First-principles data

r2SCAN+rVV10 shifted to the HSE06 gap run on AlSiSe (R3̄m) finished: calculated energy difference ΔE (absorption onset minus band gap) = 0.90 eV, energy at which direct absorption first reaches 10 per micrometre = 3.32 eV, absorption coefficient at 589 nm from direct transitions = 0.00 per μm, ideal solar cell efficiency η (thickness L = 0.5 μm, direct absorption) = 7.1 %
r2SCAN run on In₃Ga₂Sn₂ (C2/m), 119Sn Mössbauer spectrum finished: tin isomer shift referenced to SnO₂ or CaSnO₃ = 2.49 mm/s, quadrupole splitting ΔEQ of Sn = -0.50 mm/s, EFG Vzz (Sn) = 5.47 ×10²¹ V/m², Sn quadrupolar asymmetry parameter ηQ = 0.81
HSE06 run on Hg₃SnO₂F₆ (P3̄m1) finished: calculated electronic band gap = 3.39 eV
r2SCAN run on Ca₂CuAu₄Ga₃ (P4̄m2) finished: formation energy = -0.54 eV atom⁻¹
HSE06 run on Tl₂CdNiF₆ (Fm3̄m) finished: largest absolute integrated magnetization in any Ni atomic sphere = 1.76 Bohr magnetons
r2SCAN+rVV10 run on K3La3TiS8 (R-3m) finished: average volume of potassium atoms by Bader partitioning = 21.5 Å3, average volume of lanthanum atoms by Bader partitioning = 21.6 Å3, average volume of titanium atoms by Bader partitioning = 9.4 Å3, average volume of sulfur atoms by Bader partitioning = 34.1 Å3
r2SCAN+rVV10 run on Cs₃Tl₃CdCl₈ (R3̄m) finished: conduction-band density-of-states effective mass = 0.75 mₑ, effective density of states for electrons at T = 300 K = 1.6e+19 per cm³, energy separation to the next conduction band = 0.34 eV, hole effective mass mh* = 2.2 mₑ, hole DOS effective mass = 3.0 mₑ, VB effective density of states at 300 K = 1.3e+20 per cm³
r2SCAN shifted to the HSE06 gap run on ScFe₂Si₂ (Pbcm) finished: refractive index na at 589 nm = 3.71, refractive index nb at 589 nm = 4.06, refractive index for 589 nm light polarised parallel to the c-axis = 3.67
r2SCAN run on MgIn₆Sn₂ (P3̄m1) finished: Fermi-level density of states g(EF) in the presence of SOC = 0.33 per eV per atom
r2SCAN+rVV10 run on C₉H₁₁AlO₂S (P1̄) finished: stiffness coefficient c11 = 15.5 GPa, stiffness coefficient c12 = 8.7 GPa, stiffness coefficient c13 = 6.9 GPa, stiffness coefficient c22 = 14.8 GPa, stiffness coefficient c23 = 5.6 GPa, stiffness coefficient c33 = 17.3 GPa
r2SCAN+U shifted to the HSE06 gap run on 4H-BaSrMn₂O₆ finished: zero-frequency electronic refractive index = 2.30, high-frequency dielectric constant = 5.29, refractive index n (λ = 589 nm) = 2.42, zero-frequency electronic birefringence Δn(0) = 0.116, refractive-index anisotropy at 589 nm = 0.144, Abbe coefficient = 14
r2SCAN run on Fe₂RhPt (P4/mmm) finished: reflectivity (450 nm) = 67 %, reflectivity (550 nm) = 68 %, reflectivity (633 nm) = 66 %, reflectivity (650 nm) = 67 %